Calculated properties

Q: What does the relaxation of a second structure type (r²SCAN) give for CdGeBi₂ (space group I4̄2d)?
A: The DFT band gap change on transformation to the α-NaFeO₂-type structure is 0.00 eV and the volume difference of the α-NaFeO₂-type polymorph relative to the original structure is -20.3 %.

Q: What does the relaxation of a second structure type (r²SCAN+rVV10) give for NaAlO₂ (space group I4̄2d)?
A: The DFT band gap change on transformation to the α-NaFeO₂-type structure is 1.06 eV and the volume difference of the α-NaFeO₂-type polymorph relative to the original structure is -22.3 %.